DFT results

crystal & method & first-electron trap depth [eV] & structural relaxation energy associated with the first electron [eV] \\
\hline
vacancy on a fourfold site neighboring Y in HfO$_2$ for Δμ(O) = −4.15 eV & VASP (PBEsol, Makov-Payne) & 1.66 & 1.04 \\